Computed values

| compound | space group | system | method | electron affinity χ [eV] |
|---|---|---|---|---|
| ScTiTaO6 | P4_2nm | (100) slab, film thickness 4.7 Å | PBEsol | 4.48 |
| MgLuAlO4 | R3m | (11-20) surface, 8.4 Å film | BEEF-vdW | 2.51 |